First-principles data

r2SCAN run on Ba5Se4Te (I4/m) finished: incompressibility = 37 GPa